First-principles data

Calculations on a dilute Pb solute in Ti5Al2C3 (R-3m) with r2SCAN yield an enthalpy of dissolution per Pb atom of -0.68 eV, a Pb dissolution enthalpy under solute-saturated conditions of -0.34 eV and a misfit volume of Pb of 4.7 Å^3.
Calculations on ordered Ge2.75Si0.25N4 (Pm) with r²SCANh yield a calculated bandgap energy of 3.79 eV.
With HSE06, we obtain for SiAsS (P-1) a calculated direct gap E_g^dir of 2.60 eV and a calculated SOC-corrected band gap of 1.94 eV.
With r2SCAN, we obtain for O7 Sb1 Tl3 (Cmcm) a rigidity modulus of 43 GPa and a modulus of elasticity in tension of 118 GPa.
With RPBE, we obtain for a (1 2 1)-oriented surface of Pt1 S1 (P4_2/m) (remark: on (121), C next to Pt, O to S) a RPBE activation energy for CO2 dissociation from the gas phase of 1.656 eV and an E_ads(dissociated CO2, adjacent fragments, RPBE) of 0.79 eV.
With r2SCAN, we obtain for Hf3 Mo2 N3 (I4/mmm) an E_f of -1.48 eV atom⁻¹.
With r²SCAN+rVV10, we obtain for Ba3 Cl2 Ge1 (C2/m) a magnetic moment of 0.00 μB per atom.
With HSE06, we obtain for Nd(HCO2)3 (R3m) (remark: 4f levels left out) a calculated direct gap E_g^dir of 6.01 eV.
Calculations on As2 Ba1 O8 Ti1 (C2/m) with HSE06 yield a volume of 15.0 Å³/atom.
With r²SCAN+rVV10, we obtain for Ca1 Ga4 (I4/mmm) a volume of 19.6 Å³/atom.
Calculations on CaCd15Se16 (Im-3m) with B3LYP yield a density of 6.34 g/cm³ and a signed distance to the hull of all other phases (positive above) of 225 meV per atom.
Calculations on N1 Nb3 Ti3 (Fd-3m) with r2SCAN (remark: with most of the surface rearranged) yield an equilibrium crystal shape (ECS) elongation of 1, a flatness of the Wulff construction of 1, a weighted surface energy γ̄ (Wulff shape) of 1.654 J/m2, a formation energy of a 5-nanometer particle of -0.152 eV atom⁻¹ and an equilibrium crystal shape (ECS) sphericity Ψ of 0.96.
With r2SCAN, we obtain for H_i in Al5 Pd6 (Immm) a binding energy (BE) of one additional H atom of -0.56 eV, a volume change on inserting one H atom of 3.3 Å^3 and a M_tot(host cell + one H atom) − M_tot(host cell) of 0.00 Bohr magnetons.
With r²SCAN, against HSE06's band edges, we obtain for Ba on La's site in LaP7 (P21/c) a position of the defect's donor level below E_CBM of 1.28 eV, an acceptor level above the VBM of 0.16 eV and a deepest defect level measured from the nearest band edge of 0.16 eV.
With HSE06, we obtain for N48 Os1 W23 (C222) a calculated bandgap energy of 0.58 eV.
With r²SCAN+rVV10, we obtain for Al2 Ni3 Ti1 (P-3m1) an E_f of -0.63 eV atom⁻¹.